Computed values

| Crystal | Symmetry | Functional | Result |
|---|---|---|---|
| Mn5TiO12 | C2/m | r2SCAN+U+rVV10 | nearest-neighbour Mn–O distance 1.90 angstrom; nearest-neighbour Ti–O distance 1.96 angstrom |
| C9H15NOS | P-1 | r2SCAN+rVV10 | nearest-neighbour H–O distance 1.00 angstrom; nearest-neighbour C–H distance 1.08 angstrom; d$_{NN}$(C–C) 1.37 angstrom; nearest-neighbour C–N distance 1.46 angstrom; nearest-neighbour C–S distance 1.71 angstrom |
| SrPdCuAs2 | P4/nmm | r²SCAN | nearest-neighbour Cu–As distance 2.44 angstrom; nearest-neighbour Pd–As distance 2.57 angstrom; nearest-neighbour Sr–As distance 3.29 angstrom |
| W5Sb4 | I4/m | r²SCAN | nearest-neighbour W–Sb distance 2.70 angstrom; d$_{NN}$(W–W) 2.81 angstrom |